DFT results

low-density amorphous InGaZnO₄ (5.24 g/cm³), Ga atom (bonded to 4 O; 3.81 Å from the defect) at interstitial H (charge +1; as a hydroxyl; nearest metals Ga at 2.4 Å, Ga at 2.5 Å, Ga at 2.5 Å, Ga at 2.6 Å and Zn at 2.8 Å) by LAK on r2SCAN geometries (remark: such values missed their lab check; a learned potential made the glass) → ⁷¹Ga quadrupolar coupling constant C_Q 18.7 MHz